First-principles data

We ran vdW-DF-cx on Cs4TeSe (P4/mmm) and found that its incompressibility is 15 GPa.
When Ga3AlAs2Sb2 (Pmm2, orthorhombic) is calculated with PET-OMat-S (machine-learned potential), the incompressibility is 52 GPa.
When EuInAlGe2 (europium indium aluminum germanide) (P3m1, trigonal) is calculated with PET-OMat-S (machine-learned potential), the incompressibility is 51 GPa.
We ran DFT-r2SCAN on the Ni-Co-In compound NiCo2In3 (P4/mmm, tetragonal) (remark: doubtful) and found that its incompressibility is 130 GPa.
We ran DFT-PBEsol on Ba5CaGa2O2 (barium calcium gallium oxide) (I4/mmm, tetragonal) and found that its incompressibility is 38 GPa.
We ran PET-MAD-S 1.6 (machine-learned potential) on Ta10MoW (C2/m) and found that its incompressibility is 149 GPa.
When the Sc-Ga-Al compound ScGa3Al2 (P-3m1, trigonal) is calculated with MACE-MPA-0 (machine-learned potential) (remark: doubtful: it relaxed to a cell whose proportions differ from the given one's by over 8%), the incompressibility is 69 GPa.
When AuIrS2 (gold iridium sulfide) (R-3m, rhombohedral) is calculated with DFT-PBEsol, the incompressibility is 134 GPa.
We ran PET-MAD-S 1.6 (machine-learned potential) on Sn2SiN4 (P2_1/m, monoclinic) and found that its incompressibility is 158 GPa.
We ran PET-OMat-S (machine-learned potential) on the Pd-In-Ga-Sn compound Pd4In3GaSn4 (P-43m, cubic) and found that its incompressibility is 74 GPa.
We ran PET-MAD-S 1.6 (machine-learned potential) on Lu3C2 (lutetium carbide) (P-3m1, trigonal) and found that its incompressibility is 71 GPa.
We ran DFT-PBEsol on In3P2Sb (I-4m2) and found that its incompressibility is 57 GPa.
When CaIr2SiGe (I4mm, tetragonal) is calculated with SevenNet-l3i5 (machine-learned potential), the incompressibility is 124 GPa.
When Ca3ZnO4 (calcium zinc oxide) (Pm-3m, cubic) is calculated with DFT (LDA), the incompressibility is 138 GPa.
We ran DFT-PBEsol on the Ti-Zn compound Ti5Zn (P4/mmm, tetragonal) and found that its incompressibility is 115 GPa.
When RbLi2Sb (rubidium lithium antimonide) (Amm2, orthorhombic) is calculated with SevenNet-0 (machine-learned potential), the incompressibility is 20 GPa.